Within ωB97M-V//ωB97X-D3(BJ), the gas-phase silylation MoHCp(CO)3 + SiH4 → Mo(SiH3)Cp(CO)3 + H2 (remark: not checked against measurements; part of the path wasn't followed, so the barrier may be higher) is found to have an activation enthalpy at 298 K relative to the separated reactants on the singlet surface of 191.7 kJ mol⁻¹.
Within rev-vdW-DF2//PBE0-D3(BJ), the gas-phase reaction cyclo[C(CH3)(SiI3)CHCHCHCH] → cyclo[C(CH2)CHCHCHCH] + SiHI3 (remark: the same calculation in ωB97M-V missed its lab check on main-group barriers) is found to have a single-step activation enthalpy at 298 K of 279.8 kJ mol⁻¹.
Within PBE0-D3(BJ)//ωB97X-D3(BJ), the gas-phase protolysis TiCl4 + CH3OH → Ti(CH3O)Cl3 + HCl (remark: the same calculation in ωB97M-V missed its lab check on activation energies) is found to have an activation enthalpy at 298 K relative to the separated reactants on the singlet surface of 13.8 kJ mol⁻¹.
the gas-phase reaction AlH2Cl → AlCl + H2 was studied in CCSD(T)//PBE0-D3(BJ) (remark: the same calculation in ωB97M-V missed its lab check on main-group barriers), where its single-step activation enthalpy at 298 K equals 314.3 kJ mol⁻¹.
the formation of Si(CH3)3 and SiH3Cl from SiCl(CH3)3 and SiH3 via gas-phase abstraction was studied in r²SCAN-D4//ωB97X-D3(BJ) (remark: the same calculation in ωB97M-V missed its lab check on activation energies), where its activation enthalpy at 298 K relative to the separated reactants on the doublet surface equals 82.0 kJ mol⁻¹.
the gas-phase reaction Rh(MeCp)(C2H4)2 + H2 → RhH(C2H4)2 + MeCpH was studied in CCSD(T)//PBE0-D3(BJ) (remark: not checked against measurements; the saddle lies below the separated products; oxidative addition wasn't searched), where its single-step enthalpy barrier at 298 K from separated reactants equals 178.5 kJ mol⁻¹.
the gas-phase reaction NbO(NMe2)3 → Nb(O)H(NMe2)2 + MeN=CH2 was studied in ωB97M(2)//PBE0-D3(BJ) (remark: not checked against measurements), where its single-step enthalpy barrier at 298 K equals 191.4 kJ mol⁻¹.
Within r²SCAN-D4//PBE0-D3(BJ), the gas-phase reaction Pt(acac)2 + H2 → PtH(acac) + Hacac (acac: acetylacetonato) (remark: not checked against measurements; the saddle lies below the separated products; oxidative addition wasn't searched) is found to have a single-step enthalpy barrier at 298 K from separated reactants of 136.5 kJ mol⁻¹.
Within ωB97M-V//ωB97X-D3(BJ), the gas-phase formation of Sn(CH3)Cl3 and Al(CH3)2Cl from SnCl4 and Al(CH3)3 via ligand exchange (remark: not checked against measurements) is found to have an activation enthalpy at 298 K relative to the separated reactants on the singlet surface of -8.8 kJ mol⁻¹.
Within PW6B95-D3(BJ)//ωB97X-D3(BJ), the gas-phase protolysis Ni(CH2CHCH2)Cp + HCl → NiCpCl + CH3CHCH2 (remark: the same calculation in ωB97M-V missed its lab check on activation energies; a lower saddle may exist) is found to have an activation enthalpy at 298 K relative to the separated reactants on the singlet surface of 78.5 kJ mol⁻¹.
Within r²SCAN-D4//PBE0-D3(BJ), the gas-phase reaction TeHPh → Te + C6H6 (remark: not checked against measurements; the products need a change of spin) is found to have a single-step enthalpy barrier at 298 K of 116.5 kJ mol⁻¹.
the gas-phase reaction AlI3 + H2O → AlI2(OH) + HI was studied in r²SCAN-D4//PBE0-D3(BJ) (remark: not checked against measurements; the saddle lies below the separated products; the reactants first form a complex; the barrier from the reactants' complex may be much higher), where its single-step enthalpy barrier at 298 K from separated reactants equals -15.2 kJ mol⁻¹.
Within PW6B95-D3(BJ)//ωB97X-D3(BJ), the gas-phase oxidative addition PtCl2(CO)2 + SiH2Cl2 → PtH(SiHCl2)Cl2(CO)2 (remark: the same calculation in ωB97M-V missed its lab check on activation energies) is found to have an activation enthalpy at 298 K relative to the separated reactants on the singlet surface of 97.7 kJ mol⁻¹.
the oxidative addition reaction IrCl(CO)3 + H2O → IrH(OH)Cl(CO)3 in the gas phase was studied in CCSD(T)//ωB97X-D3(BJ) (remark: the same calculation in ωB97M-V missed its lab check on activation energies; its basis overbinds saddles with such heavy atoms, so the barrier is probably too low), where its activation enthalpy at 298 K relative to the separated reactants on the singlet surface equals 184.2 kJ mol⁻¹.
Within CCSD(T)//PBE0-D3(BJ), the gas-phase reaction GeMe4 + HF → GeMe3F + CH4 (remark: not checked against measurements; the barrier from the reactants' complex may be much higher) is found to have a single-step enthalpy barrier at 298 K from separated reactants of 158.1 kJ mol⁻¹.
the gas-phase reaction Mo(NEtMe)6 + NH3 → Mo(NH2)(NEtMe)5 + HNEtMe was studied in ωB97M-V//PBE0-D3(BJ) (remark: not checked against measurements; the barrier from the reactants' complex may be much higher), where its single-step enthalpy barrier at 298 K from separated reactants equals 256.7 kJ mol⁻¹, its single-step activation free energy from separated reactants at 298 K and 1 bar equals 314 kJ mol⁻¹, its single-step activation free energy from separated reactants at 500 K and 1 bar equals 352 kJ mol⁻¹ and its single-step activation free energy from separated reactants at 700 K and 1 bar equals 388 kJ mol⁻¹.
Within PBE0-D3(BJ), the gas-phase reaction AlH2(CH3) → AlH(CH2) + H2 (remark: the same calculation in ωB97M-V missed its lab check on main-group barriers) is found to have a single-step activation enthalpy at 298 K of 282.1 kJ mol⁻¹ and a ΔS‡ at 298 K and 1 bar for one step of -12 J/(mol K).
the gas-phase reaction MoH2Cp2 + cyclo[OSiH2OSiH2] → MoH(OSiH2OSiH3)Cp2 (second reactant: a molecular model of a siloxane ring of two Si; surface modeled: silica) was studied in r²SCAN-D4//ωB97X-D3(BJ) (remark: not checked against measurements), where its activation enthalpy at 298 K relative to the separated reactants on the singlet surface equals 137.7 kJ mol⁻¹.
the gas-phase reaction Al(iPr-amd)(C2H5)2 → AlH(iPr-amd)(C2H5) + C2H4 (iPr-amd: N,N'-diisopropylacetamidinate) was studied in ωB97M-V//PBE0-D3(BJ) (remark: this method missed its lab check on main-group barriers), where its single-step activation enthalpy at 298 K equals 212.4 kJ mol⁻¹.
Within ωB97M(2)//PBE0-D3(BJ), the gas-phase reaction SnMe3(NiPr2) → SnMe3(NHiPr) + propene (remark: not checked against measurements) is found to have a single-step enthalpy barrier at 298 K of 252.3 kJ mol⁻¹.
Within PBE0-D3(BJ), the gas-phase reaction ZnCl(NEtMe) → ZnHCl + MeN=CHMe (remark: not checked against measurements) is found to have a single-step enthalpy barrier at 298 K of 170.3 kJ mol⁻¹ and a Δ‡S (one step, 298 K, 1 bar) of -5 J/(mol K).
Within ωB97M(2)//PBE0-D3(BJ), the gas-phase reaction Al(N(CH3)2)2(MeCp) → AlH(N(CH3)2)(MeCp) + CH3NCH2 (remark: the same calculation in ωB97M-V missed its lab check on main-group barriers) is found to have a single-step activation enthalpy at 298 K of 180.5 kJ mol⁻¹.
the gas-phase ligand exchange Ti(CH3)Cl3 + SiH2Cl2 → TiCl4 + SiH2ClCH3 was studied in r²SCAN-D4//ωB97X-D3(BJ) (remark: not checked against measurements), where its activation enthalpy at 298 K relative to the separated reactants on the singlet surface equals 98.0 kJ mol⁻¹.
the gas-phase reaction SiMe3(NC4H8) + HF → SiMe2F(NC4H8) + CH4 (NC4H8: pyrrolidino) was studied in PBE0-D3(BJ) (remark: not checked against measurements; the barrier from the reactants' complex may be much higher), where its single-step enthalpy barrier at 298 K from separated reactants equals 118.5 kJ mol⁻¹ and its activation entropy at 298 K and 1 bar for a single step, relative to separated reactants equals -161 J/(mol K).
the gas-phase reaction Si2Cl6 → SiCl4 + SiCl2 was studied in optB88-vdW//PBE0-D3(BJ) (remark: the same calculation in ωB97M-V missed its lab check on main-group barriers), where its single-step activation enthalpy at 298 K equals 172.7 kJ mol⁻¹.
the gas-phase reaction ZnH(tBu) → ZnH2 + Me2C=CH2 was studied in CCSD(T)//PBE0-D3(BJ) (remark: not checked against measurements), where its single-step enthalpy barrier at 298 K equals 185.7 kJ mol⁻¹.
the gas-phase reaction Zr(vinyl)(NMe2)3 → ZrH(NMe2)3 + C2H2 was studied in ωB97M-V//PBE0-D3(BJ) (remark: not checked against measurements), where its single-step enthalpy barrier at 298 K equals 185.2 kJ mol⁻¹, its Gibbs activation energy of the one-step reaction at 298 K and 1 bar equals 188 kJ mol⁻¹, its Gibbs activation energy of the one-step reaction at 500 K and 1 bar equals 188 kJ mol⁻¹ and its Gibbs activation energy of the one-step reaction at 700 K and 1 bar equals 188 kJ mol⁻¹.
the gas-phase protolysis HfCl4 + N2H4 → Hf(NH2NH)Cl3 + HCl was studied in r²SCAN-D4//ωB97X-D3(BJ) (remark: the same calculation in ωB97M-V missed its lab check on activation energies; the saddle lies below the separated products), where its activation enthalpy at 298 K relative to the separated reactants on the singlet surface equals 8.3 kJ mol⁻¹.
the gas-phase reaction BiH2(iBu) → BiH3 + Me2C=CH2 was studied in PBE0-D3(BJ) (remark: not checked against measurements; a lower saddle may have been missed), where its single-step enthalpy barrier at 298 K equals 205.0 kJ mol⁻¹ and its Δ‡S (one step, 298 K, 1 bar) equals 1 J/(mol K).
Within PBE0-D3(BJ), the gas-phase reaction TeH(hmds) → Te + SiMe3(NHSiMe3) (hmds: bis(trimethylsilyl)amido) (remark: not checked against measurements; the products need a change of spin) is found to have a single-step enthalpy barrier at 298 K of 135.5 kJ mol⁻¹ and a Δ‡S (one step, 298 K, 1 bar) of -2 J/(mol K).
the gas-phase reaction InEt3 + H2S → InEt2(SH) + C2H6 was studied in r²SCAN-D4//PBE0-D3(BJ) (remark: not checked against measurements; the barrier from the reactants' complex may be much higher), where its single-step enthalpy barrier at 298 K from separated reactants equals 4.4 kJ mol⁻¹.
Within r²SCAN-D4//ωB97X-D3(BJ), the gas-phase reaction HfCpCl3 + SiF(OH)(OSiH3)2 → Hf(OSiF(OSiH3)2)CpCl2 + HCl (second reactant: a molecular model of a silanol beside a fluoride; surface modeled: silica) (remark: not checked against measurements; the saddle lies below the separated products) is found to have an activation enthalpy at 298 K relative to the separated reactants on the singlet surface of -10.2 kJ mol⁻¹.